CuPS (Pnma), (010) surface, 3.5 Å film by PET-OMAD-S (machine-learned potential) → surface energy per unit area 0.5 J/m²
monoclinic Ni5Pt2Co2 (C2/m) by DFT (PBEsol) → formation enthalpy 0.0 eV/atom
bixbyite Y2O3, lead replacing yttrium (site 1 of 2), 1 of 16 replaced by vdW-DF-cx → total magnetic moment per cell 1 Bohr magnetons, maximum site-projected spin moment 0.221 Bohr magnetons
orthorhombic V5B2Ge (Fmmm), gallium replacing germanium, 1 of 4 replaced by r2SCAN meta-GGA → electronic density of states near the Fermi level (within about 0.4 eV) 0.472 states/eV per atom